Computed values

CeO2 in Fm-3m, (110) surface, fluorite-type structure, 15.4 Å slab, with a stepped cut in a cell of 3.85 × 10.88 Å | r²SCAN (remark: may depend on the slab's thickness; on a k-mesh that may miss the band edges) | calculated slab band gap including surface states 2.03 eV
chlorinated m-HfO$_{2}$($\bar{1}$11) with 2.3 terminal Cl and 6.9 bridging Cl per nm², recoil ejection of Cl from the surface, PKA: outermost Cl, Cl-Hf bonds to the surface: 1, polar angle 50° from the outward normal, random unblocked azimuth, 1.31 nm² cell, 0 K | r²SCAN (remark: on a coarse k-mesh that may miss the band edges) | calculated energy gap of the slab prior to the recoil event 3.66 eV
cubic indium arsenide (InAs) in F$\bar{4}$3m, No. 216, (1 0 0) face, slab thickness 18.3 Å, surface cell 1×1, ions relaxed, plane spacing d = 1.53 Å at the cut, as-cut terminations In and As | r²SCAN (remark: the clean faces are a reconstruction, which may need heat to form; may depend on the slab's thickness; on a k-mesh that may miss the band edges) | calculated slab band gap including surface states 0.00 eV
cubic scandium nitride (ScN) in Fm$\bar{3}$m, No. 225, (1 1 0) face, 15.9 Å slab model cleaved across an interlayer gap of 1.59 Å, relaxed with (1×1) periodicity, each face ending in Sc and N atoms | r²SCAN (remark: on a k-mesh that may miss the band edges) | calculated slab band gap including surface states 0.52 eV